* α-CsPbI3 (space group Pm-3m): r²SCAN+rVV10 net magnetic moment μ 0.00 Bohr magnetons per atom
* UO2(SO4) (space group I-43d): DFT-r2SCAN net magnetic moment μ 0.00 Bohr magnetons per atom
* KBaBi (space group P-62m): DFT-HSE06 theoretical bandgap energy 0.53 eV
* Zn2Si2O3(PO4)2 (space group P1): DFT-r2SCAN static dielectric constant 5.8
* GaO (space group Cmc2_1): r²SCAN+rVV10 crystallographic density Dx 4.67 g cm⁻³, ΔE vs. competing phases 21 meV per atom, cohesive energy per atom 4.71 eV atom⁻¹
* NaLaS2 (space group R-3m): DFT-r2SCAN r2SCAN full-QHA average linear CTE at room temperature 21.7 ppm/K, proportion of the positive part of the thermal expansion coefficient α at room temperature cancelled by phonons with Grüneisen parameter γ < 0, from the r2SCAN functional 1 %
* LaYO2Te (space group Cmcm): DD-r²SCANH with spin-orbit coupling offset of the lowest direct gap above the band gap computed with DD-r²SCANH 0.03 eV
* Ac2Se (space group P4/nmm): DFT-PBE net magnetic moment μ 0.00 Bohr magnetons per atom